Calculated properties

With r²SCAN+rVV10 on rescaled r²SCAN geometries, we obtain for H<sub>i</sub> in Ir (space group Fm-3m, #225) (under 1 bar of H2, if no compound forms) a log₁₀ c<sub>eq</sub> (dissolved H atoms per host atom, T = 100 °C) of -15.9, a log₁₀ c<sub>eq</sub> (dissolved H atoms per host atom, T = 400 °C) of -10.0 and a log₁₀ c<sub>eq</sub> (dissolved H atoms per host atom, T = 800 °C) of -7.2.

Calculations on H<sub>i</sub> in Ti<sub>2</sub>AlC (space group P6<sub>3</sub>/mmc, #194) (under 1 bar of H2, if no compound forms) with r²SCAN (remark: not checked against measurements; beyond the dilute limit, so only a formal value) yield a log₁₀ c<sub>eq</sub> (dissolved H atoms per host atom, T = 100 °C) of -0.3 and a log₁₀ c<sub>eq</sub> (dissolved H atoms per host atom, T = 400 °C) of -1.8.

Calculations on H trapped at a vacancy in Ru (space group P63/mmc) (vacancies in equilibrium, under 1 bar of H2, if no compound forms) with PBEsol on rescaled r²SCAN geometries (remark: not checked against measurements) yield a log₁₀ c<sub>eq</sub> (dissolved H atoms per host atom, T = 100 °C) of -38.6, a log₁₀ c<sub>eq</sub> (dissolved H atoms per host atom, T = 400 °C) of -22.8 and a log₁₀ c<sub>eq</sub> (dissolved H atoms per host atom, T = 800 °C) of -15.4.

Calculations on H<sub>i</sub> in Os (space group P6<sub>3</sub>/mmc, #194) (under 1 bar of H2, if no compound forms) with PBEsol on rescaled r²SCAN geometries yield a log₁₀ c<sub>eq</sub> (dissolved H atoms per host atom, T = 100 °C) of -12.9, a log₁₀ c<sub>eq</sub> (dissolved H atoms per host atom, T = 400 °C) of -8.6 and a log₁₀ c<sub>eq</sub> (dissolved H atoms per host atom, T = 800 °C) of -6.7.